DFT results

BaPt2P3 (P21/c) | GW (G₀W₀@HSE06) | theoretical Eg^dir: 0.95 eV | Z factor at the valence band edge: 0.76 | renormalisation factor Z at the conduction-band minimum: 0.78 | theoretical band gap in the presence of spin-orbit coupling: 0.53 eV | theoretical Eg^dir (with SOC): 0.95 eV
CaMo2O5(SeO3)2 (P-1) | r2SCAN+rVV10 | elastic constant C44: 25.8 GPa | elastic constant C55: 43.6 GPa | elastic constant C66: 31.6 GPa | elastic constant C14: 14.5 GPa | elastic constant C15: -20.9 GPa | elastic constant C16: -15.1 GPa
Ti3Nb2Rh2 (I4/mmm) | r2SCAN meta-GGA | real part of the dielectric constant at a wavelength of 633 nm: -12 | imaginary permittivity ε″ at 633 nm: 23
TlAgCuBr3 (P21/m) | HSE06 hybrid DFT | theoretical Eg^dir: 3.20 eV | theoretical band gap in the presence of spin-orbit coupling: 3.05 eV | theoretical Eg^dir (with SOC): 3.07 eV
ZrPdGa2 (P4/mmm) | r2SCAN meta-GGA | ΔEf: -0.63 eV atom⁻¹
TiTaMnCo (F-43m) | r2SCAN meta-GGA | magnitude of the Mn spin magnetic moment with spin-orbit coupling: 0.17 Bohr magnetons | magnitude of the Co spin magnetic moment with spin-orbit coupling: 1.33 Bohr magnetons | net spin moment with SOC: 1.06 μB per formula unit
La2PtGa (P21/m) | r2SCAN meta-GGA | La 5d electron count per atom (filled states): 2.1 | centroid of the occupied La 5d PDOS (EF = 0): -2.05 eV | La 4f electron count per atom (filled states): 0.2 | centroid of the occupied La 4f PDOS (EF = 0): -1.76 eV | Pt 5d electron count per atom (filled states): 8.9 | centroid of the occupied Pt 5d PDOS (EF = 0): -3.42 eV
LuAg(CO3)2 (C2/c) | HSE06 hybrid DFT | theoretical band gap: 4.90 eV
Hf2NbAl (P4/mmm) | r2SCAN meta-GGA | total DOS at the Fermi energy calculated with SOC: 0.73 per eV per atom | cohesive energy including spin-orbit coupling: 5.72 eV atom⁻¹
Fr2SCl6 (Fm-3m) | r2SCAN+rVV10 | E(VB) − E(VB−1): 0.31 eV
MgCd5As2Cl6 (P-3m1) | r2SCAN+rVV10 shifted to the HSE06 gap | refractive index for 589 nm light polarised normal to the c axis: 2.24 | n (E ∥ c, λ = 589 nm): 2.31
MgV2Pd8 (C2/m) | r2SCAN meta-GGA | magnetic moment: 0.00 μB per atom
HfZr2NiIr2Ga3 (Amm2) | r2SCAN meta-GGA | mean Hf Bader volume: 13.1 Å3 | mean Zr Bader volume: 13.1 Å3 | mean Ni Bader volume: 15.2 Å3 | mean Ir Bader volume: 23.4 Å3 | mean Ga Bader volume: 15.7 Å3
Y4SnAsSe2 (P2/m) | r2SCAN+rVV10 | bare plasma frequency ωpl: 3.64 eV | RMS Fermi velocity: 7.27 ×10⁵ m/s | figure of merit ρ0λ: 27.1 ×10⁻¹⁶ Ω m² | minimum plasma frequency: 3.61 eV | largest principal plasma frequency: 3.70 eV | product of bulk resistivity and mean free path (ρ0λ) along the optimal axis: 26.6 ×10⁻¹⁶ Ω m²
Ca4InGa (C2/c) | r2SCAN meta-GGA | bare plasma frequency ωpl: 2.18 eV | RMS Fermi velocity: 3.51 ×10⁵ m/s | figure of merit ρ0λ: 47.7 ×10⁻¹⁶ Ω m² | minimum plasma frequency: 1.07 eV | largest principal plasma frequency: 3.43 eV | product of bulk resistivity and mean free path (ρ0λ) along the optimal axis: 24.4 ×10⁻¹⁶ Ω m²
Ca2ScVO6 (P21/c) | r2SCAN meta-GGA | electron effective mass along [010]: 1.2 m₀ | electron m* at 19° relative to the c axis: 1.3 m₀ | mn* at 19° to the bc-plane normal: 1.4 m₀